{"compound": "CoNiAs2", "space_group": "Pnnm", "method": "DFT-LDA", "density of states N(E) averaged over approximately EF ± 0.2 eV [states/eV per atom]": 0.710}
{"compound": "PtBiTe", "space_group": "P213", "system": "(001) surface, 13.5 Å film", "method": "DFT (PBE)", "density of states N(E) averaged over approximately EF ± 0.2 eV [states/eV per atom]": 0.407}
{"compound": "Co2InSb", "space_group": "P21", "system": "(100) surface plane, 4.9 Å thin film", "method": "DFT (PBEsol)", "density of states N(E) averaged over approximately EF ± 0.2 eV [states/eV per atom]": 1.147, "DOS spin polarization near EF [%]": -37.72, "highest spin moment of any atom [Bohr magnetons]": 1.250}
{"compound": "ThCr2Si2-type BaRh2As2", "method": "DFT (PBEsol)", "density of states N(E) averaged over approximately EF ± 0.2 eV [states/eV per atom]": 0.631}
{"compound": "WCo", "space_group": "P-6m2", "system": "(11-20) surface plane, 8.1 Å thin film", "method": "RPBE", "density of states N(E) averaged over approximately EF ± 0.2 eV [states/eV per atom]": 1.107, "DOS spin polarization near EF [%]": -13.39, "highest spin moment of any atom [Bohr magnetons]": 0.937}
{"compound": "δ-TiH2", "space_group": "Fm-3m", "system": "(110) surface, 10.8 Å film", "method": "RPBE", "density of states N(E) averaged over approximately EF ± 0.2 eV [states/eV per atom]": 0.525}
{"compound": "In4GaBi5", "space_group": "I-4m2", "method": "DFT (PBE)", "remark": "doubtful", "density of states N(E) averaged over approximately EF ± 0.2 eV [states/eV per atom]": 0.136}
{"compound": "titanium monosilicide (TiSi)", "space_group": "Cmmm", "system": "(010) surface plane, 8.3 Å thin film", "method": "LDA (VWN)", "density of states N(E) averaged over approximately EF ± 0.2 eV [states/eV per atom]": 0.867}
{"compound": "Mo", "system": "(111) film, about 13 Å thick", "method": "MS2", "density of states N(E) averaged over approximately EF ± 0.2 eV [states/eV per atom]": 0.811}
{"compound": "Al2Cu", "system": "(100) thin film, thickness ~9 Å, In replacing the outermost Al atoms", "method": "r2SCAN meta-GGA", "density of states N(E) averaged over approximately EF ± 0.2 eV [states/eV per atom]": 0.453}
{"compound": "HfAl", "space_group": "P-6m2", "system": "(11-20) surface plane, 9.2 Å thin film", "method": "DFT (PBE)", "density of states N(E) averaged over approximately EF ± 0.2 eV [states/eV per atom]": 0.744}
{"compound": "HfTiSi2", "space_group": "P21/m", "method": "DFT (PBEsol)", "density of states N(E) averaged over approximately EF ± 0.2 eV [states/eV per atom]": 0.274}
{"compound": "WMoGeSi3", "space_group": "P4mm", "system": "(110) surface plane, 9.1 Å thin film", "method": "DFT (PBE)", "density of states N(E) averaged over approximately EF ± 0.2 eV [states/eV per atom]": 0.476}
{"compound": "ZrCuSiP", "space_group": "P4/nmm", "method": "DFT-LDA", "density of states N(E) averaged over approximately EF ± 0.2 eV [states/eV per atom]": 0.166}
{"compound": "α-moly disilicide", "method": "AM05", "density of states N(E) averaged over approximately EF ± 0.2 eV [states/eV per atom]": 0.088}
{"compound": "CoCu", "space_group": "P63/mmc", "system": "(10-10) surface plane, 6.4 Å thin film", "method": "DFT (PBEsol)", "remark": "doubtful: the average over energy may be far from the value at the Fermi level itself, and can even change the other way", "density of states N(E) averaged over approximately EF ± 0.2 eV [states/eV per atom]": 0.966, "DOS spin polarization near EF [%]": -66.17}
{"compound": "vanadium(IV) oxide(R)", "system": "(001) surface plane, 4.3 Å thin film", "method": "DFT (PBE)", "density of states N(E) averaged over approximately EF ± 0.2 eV [states/eV per atom]": 0.348, "DOS spin polarization near EF [%]": 98.84, "highest spin moment of any atom [Bohr magnetons]": 0.643}
{"compound": "RhSn", "space_group": "P213", "system": "(001) surface, 7.7 Å film", "method": "r2SCAN meta-GGA", "density of states N(E) averaged over approximately EF ± 0.2 eV [states/eV per atom]": 0.588}
{"compound": "niobium(IV) sulfide (NbS2)", "space_group": "P42/mnm", "system": "(001) surface plane, 8.2 Å thin film", "method": "vdW-DF-C09", "density of states N(E) averaged over approximately EF ± 0.2 eV [states/eV per atom]": 0.547}
{"compound": "orthorhombic nickel monogermanide", "space_group": "Pnma", "system": "(100) surface plane, 5.3 Å thin film", "method": "DFT (PBEsol)", "remark": "doubtful", "density of states N(E) averaged over approximately EF ± 0.2 eV [states/eV per atom]": 0.517}
{"compound": "alpha-hafnium metal", "system": "(11-20) surface plane, 9.6 Å thin film", "method": "DFT (PBE)", "remark": "doubtful", "density of states N(E) averaged over approximately EF ± 0.2 eV [states/eV per atom]": 0.768}
{"compound": "MoAl5", "space_group": "P6322", "system": "(10-10) surface plane, 8.5 Å thin film", "method": "DFT (PBE)", "density of states N(E) averaged over approximately EF ± 0.2 eV [states/eV per atom]": 0.526}
{"compound": "ε-tantalum(III) nitride", "space_group": "P-62m", "system": "(10-10) surface plane, 16.5 Å thin film", "method": "DFT (PBE)", "density of states N(E) averaged over approximately EF ± 0.2 eV [states/eV per atom]": 0.237}
{"compound": "MoAlB MAB phase", "space_group": "Cmcm", "method": "r2SCAN meta-GGA", "density of states N(E) averaged over approximately EF ± 0.2 eV [states/eV per atom]": 0.214}
{"compound": "Hf4CN3", "space_group": "C2/m", "system": "(010) surface plane, 6.4 Å thin film", "method": "r2SCAN meta-GGA", "density of states N(E) averaged over approximately EF ± 0.2 eV [states/eV per atom]": 0.450}
{"compound": "BaAl2P2", "space_group": "P63/mmc", "method": "BLYP", "remark": "doubtful", "density of states N(E) averaged over approximately EF ± 0.2 eV [states/eV per atom]": 0.026}
{"compound": "ZrTiSi2", "space_group": "Pmn21", "method": "DFT-LDA", "density of states N(E) averaged over approximately EF ± 0.2 eV [states/eV per atom]": 0.306}
{"compound": "ThCr2Si2-type LaCo2P2", "space_group": "I4/mmm", "system": "(101) surface, 3.5 Å film", "method": "DFT (PBEsol)", "density of states N(E) averaged over approximately EF ± 0.2 eV [states/eV per atom]": 0.919, "DOS spin polarization near EF [%]": -40.66, "highest spin moment of any atom [Bohr magnetons]": 0.371}
{"compound": "Ba2TiNbS6", "space_group": "P-3m1", "system": "(10-10) surface plane, 11.7 Å thin film", "method": "DFT (PBEsol)", "density of states N(E) averaged over approximately EF ± 0.2 eV [states/eV per atom]": 0.105}
{"compound": "TiNbC2", "space_group": "R-3m", "system": "(11-20) surface plane, 9.3 Å thin film", "method": "rSCAN", "density of states N(E) averaged over approximately EF ± 0.2 eV [states/eV per atom]": 0.340}
{"compound": "L10 MnGa", "method": "DFT-LDA", "density of states N(E) averaged over approximately EF ± 0.2 eV [states/eV per atom]": 0.468, "mean Fermi velocity ⟨vF⟩ [10⁵ m/s]": 5.158, "DOS spin polarization near EF [%]": -29.23, "highest spin moment of any atom [Bohr magnetons]": 2.661}
{"compound": "Nb2RhGa", "space_group": "Pmmm", "system": "(110) surface plane, 11.6 Å thin film", "method": "PW91", "density of states N(E) averaged over approximately EF ± 0.2 eV [states/eV per atom]": 0.733}